Q: What does DFT-r2SCAN give for Ca4CdO5 (P4/nmm, no. 129)?
A: The mass density is 4.30 g/cm³, the formation energy ΔEcp relative to the most competing phases is 6 meV/atom and the cohesive energy is 5.19 eV per atom.